GGA-PBEsol run on (100) ε-Ag₃Sn surface (Pmmn), 9.5 Å film finished: γ_surf = 0.8 J/m2
PET-OMat-S (machine-learned potential) run on (110) CoFeNiPt surface (Pmm2), 6.3 Å film finished: γ_surf = 1.8 J/m2
PET-OMAD-S (machine-learned potential) run on (112̄0) Ge₂PbSi surface (R3m), 6.3 Å film finished: γ_surf = 0.7 J/m2
DFT-LDA run on (111) fluorite-type cobalt disilicide surface, 18.4 Å film (remark: doubtful: it includes the strain energy of another functional's geometry) finished: γ_surf = 1.8 J/m2